{"formula": "amorphous HfO2 with 6.7 F per nm²", "case": "reaction Hf* + 4 F* + 3 Si(CH3)3(OCH3)(g) → Hf vacancy + HfF(OCH3)3(g) + 3 SiF(CH3)3(g) at a top Hf atom (originally bonded to 5 F and 1 O), 1.19 nm² cell", "xc": "r2SCAN+rVV10", "remark": "this method missed its lab check on which materials etch; one patch of a glass that a learned potential made; the surface is metastable, as it has a lower form", "overall ΔE per removed atom [eV]": 3.99}
{"formula": "F-covered bixbyite Y2O3(111) with 3.1 F atoms per nm²", "case": "reaction Y* + 3 F* + CH4(g) → Y vacancy + YF2(CH3)(g) + HF(g) at a top Y atom (originally bonded to 3 O and 3 F), 1.94 nm² supercell", "xc": "HSE06-D3(BJ)//r2SCAN+rVV10", "remark": "r2SCAN+rVV10 missed its lab check on which materials etch", "overall ΔE per removed atom [eV]": 11.16}